MoN2W in P3m1, trigonal, neutral vacant Mo site (Va_Mo) (site 2 of 2), vs. pure elements, 32 atoms/cell by DFT (LDA) -> formation energy 0.2 eV
MoNb2S8W in Pmm2, orthorhombic, neutral vacant Nb site (Va_Nb) (site 2 of 2), vs. pure elements, 24 atoms/cell by DFT (LDA) (remark: doubtful: it includes the strain energy of another functional's geometry) -> formation energy 6.0 eV
Al4Cd in R-3m, rhombohedral, neutral vacant Al site (Va_Al) (next to 9 Al and 3 Cd), 35-atom simulation cell, Cd-rich chemical potentials by DFT-PBEsol -> formation energy 0.6 eV
GeO8Si3 in P2/m, monoclinic, neutral vacant Ge site (Va_Ge), vs. pure elements, 48 atoms/cell by DFT (LDA) (remark: doubtful: it includes the strain energy of another functional's geometry) -> formation energy 11.4 eV
N8Si3Zr3 in R3, rhombohedral, neutral Cu interstitial (Cu_i), vs. pure elements, 28 atoms/cell by MACE-MPA-0 (machine-learned potential) -> formation energy 1.6 eV
S4TiZr in P-3m1, trigonal, neutral vacant S site (Va_S) (next to 3 Zr), vs. pure elements, 24 atoms/cell by PBE+rVV10L (remark: doubtful: it includes the strain energy of another functional's geometry) -> formation energy 3.2 eV
Al6N5P in P3m1, trigonal, neutral P-on-N antisite defect (P_N) (site 1 of 5), vs. pure elements, 36 atoms/cell by PET-OMAD-S (machine-learned potential) -> formation energy 2.9 eV
Ag3Pd in Pm-3m, cubic, neutral vacant Pd site (Va_Pd), 32-atom simulation cell, Ag-rich chemical potentials by DFT-PBEsol (remark: doubtful: it includes the strain energy of another functional's geometry) -> formation energy 1.3 eV
Ge4Si3Sn in P3m1, trigonal, neutral Sn self-interstitial (Sn_i), vs. pure elements, 32 atoms/cell by PET-MAD-S 1.6 (machine-learned potential) -> formation energy 3.3 eV
MgO2Zn in R-3m, rhombohedral, neutral vacant O site (Va_O), vs. pure elements, 52 atoms/cell by SevenNet-0 (machine-learned potential) -> formation energy 5.7 eV
BrIRb2 in P4/mmm, tetragonal, neutral Br-on-I antisite defect (Br_I), vs. pure elements, 32 atoms/cell by DFT-PBEsol -> formation energy -0.5 eV
AlInO3 in R32, rhombohedral, neutral O self-interstitial (O_i), vs. pure elements, 40 atoms/cell by PBEsol+D3 (remark: doubtful: it includes the strain energy of another functional's geometry) -> formation energy 1.3 eV
MoS2Te2W in P-6m2, hexagonal, neutral vacant W site (Va_W), -1.6% biaxial strain in the (0001) plane of the ordered structure, 24-atom supercell, referenced to the pure elements by rVV10 -> formation energy 1.5 eV
Al3InP4 in P-43m, cubic, neutral vacant P site (Va_P), vs. pure elements, 32 atoms/cell by PET-OMat-S (machine-learned potential) -> formation energy 3.2 eV
ScAl3N4 in Pm-3m, neutral Al vacancy, 32-atom cell, from the pure elements by DFT-r2SCAN -> formation energy 7.4 eV
Fe3Mo in P63/mmc, hexagonal, neutral Mo-on-Fe antisite defect (Mo_Fe), 24-atom simulation cell, Mo-rich chemical potentials by PET-OMat-S (machine-learned potential) -> formation energy 1.0 eV
Cu2Sb2Sr in P4/nmm, tetragonal, neutral vacant Cu site (Va_Cu) (5-fold site), vs. pure elements, 30 atoms/cell by PBE+D3 (remark: doubtful: it includes the strain energy of another functional's geometry) -> formation energy 0.1 eV
AsIn2N in R3m, rhombohedral, neutral vacant In site (Va_In) (3-fold site), -2% biaxial strain in the (0001) plane of the ordered structure, 28-atom supercell, referenced to the pure elements by PBE+D3 (remark: doubtful: it includes the strain energy of another functional's geometry) -> formation energy 2.3 eV
LiNaO6Ta2 in R3, rhombohedral, neutral vacant Li site (Va_Li), vs. pure elements, 40 atoms/cell by PET-OMat-S (machine-learned potential) -> formation energy 3.7 eV
Al3InO6 in R3, rhombohedral, neutral vacant Al site (Va_Al) (site 2 of 3), vs. pure elements, 40 atoms/cell by SevenNet-0 (machine-learned potential) -> formation energy 11.3 eV
MoSe3TeW in P3m1, trigonal, neutral vacant Se site (Va_Se) (site 6 of 6), vs. pure elements, 36 atoms/cell by DFT-PBE (remark: doubtful: it includes the strain energy of another functional's geometry) -> formation energy 3.1 eV
GaInO4Zn in R3m, rhombohedral, neutral vacant Ga site (Va_Ga), vs. pure elements, 28 atoms/cell by DFT (LDA) (remark: doubtful: it includes the strain energy of another functional's geometry) -> formation energy 9.2 eV
CsCl-type CsI in Pm-3m, neutral Cs interstitial, 32-atom cell, Cs-rich by PBE+D3(BJ) (remark: doubtful: it includes the strain energy of another functional's geometry) -> formation energy 2.1 eV
alpha-CTa2, neutral vacant C site (Va_C), 27-atom simulation cell, C-rich chemical potentials by PET-OMat-S (machine-learned potential) -> formation energy 2.8 eV